First-principles data

Q: What does r²SCAN+U give for Al$_{3}$La$_{4}$NiO$_{12}$ (I4/mmm)?
A: The mean atoms-in-molecules (AIM) basin volume for La is 16.7 Å³, the mean atoms-in-molecules (AIM) basin volume for Ni is 6.8 Å³, the mean atoms-in-molecules (AIM) basin volume for Al is 3.0 Å³ and the mean atoms-in-molecules (AIM) basin volume for O is 11.4 Å³.

Task: estimate the r2SCAN meta-GGA result for Pd$_{8}$Zn$_{2}$Zr (C2/m).
Answer: Re(ε) at 633 nm -3.1 and dielectric loss factor ε″ at 633 nm wavelength 24

Task: estimate the r²SCAN+rVV10 result for B$_{2}$CaH$_{13}$N$_{3}$ (P2$_{1}$/c).
Answer: elastic stiffness C11 29.2 GPa, elastic stiffness C12 10.9 GPa, elastic stiffness C13 13.3 GPa, elastic stiffness C22 21.3 GPa, elastic stiffness C23 10.9 GPa and elastic stiffness C33 31.9 GPa

Q: What does r2SCAN meta-GGA give for Ta3Ru4Ge (Pmmm)?
A: The unscreened Drude plasma energy is 4.59 eV, the lowest of the three principal unscreened plasma energies is 2.74 eV, the lowest plasmon excitation energy is 23.43 eV, the percentage of solar radiation absorbed by an opaque slab is 44 %, the T$_{vis}$ of a 10 nm film is 14 % and the width of the energy range where the principal components of Re ε differ in sign is 0.00 eV.

Q: What does r2SCAN meta-GGA give for BaMgSnSr (F$\bar{4}$3m)?
A: The mean atoms-in-molecules (AIM) basin volume for Ba is 31.4 Å³, the mean atoms-in-molecules (AIM) basin volume for Sr is 23.6 Å³, the mean atoms-in-molecules (AIM) basin volume for Mg is 35.2 Å³ and the mean atoms-in-molecules (AIM) basin volume for Sn is 55.1 Å³.

Q: What does r²SCAN+rVV10 give for Ca2TeS (P63/mmc)?
A: The hole effective mass m$_{h}$* in the (001) plane is 0.53 m_e and the effective hole mass along the crystallographic c axis is 1.3 m_e.

Q: What does r2SCAN meta-GGA give for Ce$_{2}$S$_{4}$Sr (I$\bar{4}$2d)?
A: The magnetization M is 0.00 Bohr magnetons per atom.

Task: estimate the r²SCAN+rVV10 result for Ag$_{2}$Cl$_{6}$CsLa (C2/c).
Answer: mean atoms-in-molecules (AIM) basin volume for Cs 36.8 Å³, mean atoms-in-molecules (AIM) basin volume for Ag 24.6 Å³, mean atoms-in-molecules (AIM) basin volume for La 21.1 Å³ and mean atoms-in-molecules (AIM) basin volume for Cl 32.3 Å³